Calculated properties

1. rearranged F-bearing amorphous SiO2 surface in which 1.4 O atoms per nm² have each been replaced by 2 F, 1.45 nm² surface cell: RPBE//r2SCAN+rVV10 (remark: one patch of a glass that a learned potential made) shift of the vacuum level from the unmodified surface (against the potential deep in the slab) 0.02 eV